First-principles data

compound & space group & system & method & density of states within about 0.4 eV of the Fermi level [states/eV per atom] \\
\hline
L11 PdAg & R-3m & Cu substituting for Pd, 1 in 16 & PBEsol & 0.473 \\